Calculated properties

orthorhombic VTa₂NbO₈ (#35), +2% biaxial strain in the (001) plane by PBEsol → longest O–X distance (X = first-shell neighbor) 2.105 Å, perpendicular strain ε⊥ along the (001) normal -1.940 %
orthorhombic W₂MoO₉ (#65), +2.4% biaxial strain in the (001) plane by PBE → longest O–X distance (X = first-shell neighbor) 1.957 Å, perpendicular strain ε⊥ along the (001) normal -0.278 %